| Compound | System | Functional | Ta partial atomic charge (Hirshfeld) [e] | Lowest Hirshfeld (stockholder) charge at any one chlorine centre [e] | Hirshfeld charge of the most positive chlorine atom [e] | Ligand charge (Hirshfeld), diisopropylamido [e] |
|---|---|---|---|---|---|---|
| gaseous TaCl4(NiPr2) | name: tetrachloro(diisopropylamido)tantalum | ωB97X-D3(BJ) | 0.62 | -0.22 | -0.12 | 0.11 |